Simulation summary

compound; symmetry; system; theory; remark; result
Sn2Si3Ge2C; Pm; -; HSE; -; calculated energy band gap 0.00 eV
trigonal Bi2Hg; P-3m1, No. 164; -; r²SCAN+D3(BJ)+SOC; -; electronic density of states near the Fermi level (within about 0.2 eV) 0.419 states/eV per atom
rhombohedral Bi3S4; R-3m, No. 166; -; r²SCAN+SOC; -; electronic density of states near the Fermi level (within about 0.4 eV) 0.305 states/eV per atom
monoclinic Fe5Sn; C2/m, No. 12; (010)-oriented surface, 8.2-Å-thick slab; HSE; -; magnetic moment 2.42 Bohr magnetons per atom
trigonal BiBr6CsSr; P312, No. 149; (11-20)-oriented surface, 3.8-Å-thick slab; GGA-PBEsol; -; surface energy per unit area 0.18 J/m^2
CsCl-type SeTh; -; (110)-oriented surface, 15.3-Å-thick slab; r²SCAN+SOC; -; surface energy per unit area 1.09 J/m^2
monoclinic Si3Sn2; Cm, No. 8; In_Sn (site 1 of 4), sublattice concentration 1/12; GGA-PBEsol; -; substitution energy E_sub 0.27 eV
monoclinic Br2FKSn; P21/m, No. 11; -; r²SCAN+D3(BJ); -; CBM effective mass 0.58 m0
orthorhombic CoGe4La2Pt; Amm2, No. 38; (110)-oriented surface, 7.6-Å-thick slab; vdW-DF; -; magnetic moment 0.04 Bohr magnetons per atom
tetragonal Al2O6Sr3; I4/mmm, No. 139; (101)-oriented surface, 11.0-Å-thick slab; sX-LDA; -; ionisation energy 5.65 eV
CaCuSn; P-62m; (10-10) surface, 19.1 Å film; optB88-vdW; -; electronic density of states near the Fermi level (within about 0.2 eV) 0.505 states/eV per atom
orthorhombic Cd3S5Zn2; Imm2, No. 44; V_Cd⁰ (site 1 of 2), simulation box of 30 atoms; HSE; doubtful: the run may have ended in a false, metastable or unconverged electronic or spin state; "calculated largest energy gap near the Fermi level 2.385 eV; calculated HOMO-LUMO energy gap ΔEHL 0.000 eV"
AgZn3GaS5; P1; In substituting for Zn (site 4 of 6), 1 in 12; r²SCAN; -; "cell spin magnetic moment 0.930 μ_B; maximum site-projected spin moment 0.226 μ_B"
tetragonal AgCaGaMgSe4; I-4, No. 82; -; HSE; -; calculated energy band gap 2.41 eV
HfRhNiZn; I-4m2; -; AM05; doubtful: it includes the strain energy of another functional's geometry; formation energy -0.60 eV per atom
tetragonal AsSSc; P4/nmm, No. 129; V_S⁰, vs. pure elements, 48 atoms/cell; SevenNet-0 (machine-learned potential); -; formation energy E_f 2.14 eV